Calculations on a Sb-substituted Si dangling-bond center (two C and one N back-bond neighbors) near the interface of nitrided SiO2 with the (11-20) face of 4H-SiC (0.7 Å into the 4H-SiC from interface 1) with TASK (remark: one site in one model; one charge is only metastable; the same calculation in HSE06 missed its lab check) yield an Et − Ev (0/-1), 4H-SiC of 3.62 eV.